r2SCAN meta-GGA run on NiPd3S4 [P42/m] finished: volume = 16.7 Å³ per atom
r2SCAN meta-GGA run on Al₂SSi [I4̄2d] finished: volume = 21.6 Å³ per atom
DFT (PBEsol) run on Cu14Ni2Te15 [Pm] finished: volume = 21.7 Å³ per atom
r2SCAN meta-GGA run on half-Heusler NiSbSc finished: volume = 18.7 Å³ per atom
r2SCAN+rVV10 run on CsAgHfSe2S [Pnma] finished: volume = 27.0 Å³ per atom
HSEsol run on Cu11Hg6CdSn5BTe24 [P1] finished: volume = 28.9 Å³ per atom
DFT (PBEsol) run on Ag2Cd2AlV3O12 [Cc] finished: volume = 12.5 Å³ per atom
r2SCAN meta-GGA run on FeO₄₈PSi₂₂ [P1] finished: volume = 12.7 Å³ per atom
r2SCAN+rVV10 run on As₂Se₅Sr₆Zn₂ [R3̄m] finished: volume = 27.5 Å³ per atom
r2SCAN meta-GGA run on β-B₄O₇Zn finished: volume = 7.5 Å³ per atom
HSE06 hybrid DFT run on AlAsO3 [R-3] finished: volume = 14.5 Å³ per atom
r2SCAN meta-GGA run on nickel gallium carbide Ni₅Ga₂C [Cmmm] finished: volume = 10.9 Å³ per atom
r2SCAN meta-GGA run on intermetallic WCo₆Ga [Fm3̄m] finished: volume = 11.5 Å³ per atom
r2SCAN meta-GGA run on KHf4Ta2N9 [C2/m] finished: volume = 15.6 Å³ per atom
r2SCAN meta-GGA run on copper nickel aluminum bromide CuNiAlBr₆ [R3] finished: volume = 25.7 Å³ per atom
HSE06 hybrid DFT run on AgHfSbSe₄ [P4₁22] finished: volume = 26.8 Å³ per atom